DFT results

compound & system & theory & remark & reverse activation barrier from the separately adsorbed products [eV] & TS energy shift, covered minus clean surface, gas-referenced [eV] \\
\hline
the reaction RuCl* → Ru* + Cl* on Ru/Si-terminated CsCl-type RuSi(110) precovered with 14.4 Si per nm² & 0.97 nm² cell & optB88-vdW//rev-vdW-DF2 & the same calculation in rev-vdW-DF2 missed its lab check on clean surfaces' barriers; the surface itself rearranges & 0.36 & -2.34 \\